compound  system  theory  remark  core-level O 1s binding-energy shift (relative to O bonded to C and Si in gaseous SiPh(OMe)3) [eV]
dried a-SiO2 with strained, exposed Si atoms and 1.4 free OH groups per nm²  O atom (bonded to C and Si; one of 2 alike) of intact adsorbed SiPh(OMe)3, adsorbed at a surface density of 0.69 × 10¹⁴ per cm²  HSE06 ΔSCF on r²SCAN+rVV10 geometries  not checked against measurements; one small patch, and a learned potential made the glass; the surface is metastable, as it has a lower form; at best metastable, as a reacted form is lower  1.04